formula & space group & case & experimental value & functional & result \\
\hline
NaAlSi & P4/nmm & +2.25% biaxial strain in the (001) plane & - & PET-OMat-S (machine-learned potential) & lowest optical phonon at the zone centre (negative if imaginary) 110.7 cm⁻¹ \\
Mg2Mo2FeO8 & Cmce & - & - & PBE+U & formation energy -2.21 eV/atom \\
Ba2GaTaO6 & P4/mmm & (100)-plane biaxial strain: +1.2% & - & DFT-r2SCAN & lowest optical phonon at the zone centre (negative if imaginary) -41.23 cm⁻¹ \\
Sc2Al3In3O12 & R3 & - & - & MACE-MPA-0 (machine-learned potential) & volume 11.0 Å³/atom \\
zinc-blende gallium antimonide & F-43m & - & bulk modulus = 57 GPa (zincblende) & DFT-PBEsol & bulk modulus 52 GPa \\
PbZnSSe & P3m1 & - & - & PBE+D3(BJ) & formation energy -0.48 eV/atom \\
CoNiCu & I4mm & - & - & SCAN & density of states within about 0.2 eV of the Fermi level 0.688 states/eV per atom; mean Fermi velocity 3.962 10⁵ m/s; spin polarisation near the Fermi level -60.78 %; largest spin moment on one atom 1.940 μB \\
B2NP & R3m & - & - & optB88-vdW & calculated smallest direct gap 1.643 eV \\
HfSe2 (hafnium diselenide) & - & 2D sheet & - & DFT-r2SCAN & ionization potential 5.77 eV \\
CuGaSi & F-43m & - & - & DFT-PBE & density 5.392 g/cm³; mean distance to the nearest neighbour 2.527 Å; lattice constant a 5.836 Å; mean distance from the Cu site to its 4 nearest neighbours 2.527 Å \\
In6As5Sb & Pm & - & - & DFT-r2SCAN & formation energy -0.35 eV/atom \\
ilmenite TiFeO3 & R-3 & -1% uniaxial strain along [0001] & - & PBE+U & magnetic moment 0.80 μB/atom \\
Sn2Ge3C7 & P3m1 & - & - & rSCAN & formation energy 1.05 eV/atom \\
CsCl-type CoFe & - & - & a = 2.857 Å (CsCl type), density = 8.2 g/cm³ (wairauite) & DFT-PBE & lattice constant a 2.842 Å; density 8.307 g/cm³; mean distance to the nearest neighbour 2.461 Å; shortest distance from Fe to its first shell of neighbours 2.461 Å; longest distance from Fe to its first shell of neighbours 2.461 Å \\
Bi2Se3 & Pnma & at 1.5 GPa & Bi2Se3 (trigonal, R-3m) at ambient pressure: electron mass = 0.15 m_e (density-of-states) & DFT-PBEsol & electron effective mass 0.34 m_e \\
NaOH (sodium hydroxide) & Pbcm & - & - & PBE+D3 & calculated smallest direct gap 3.487 eV \\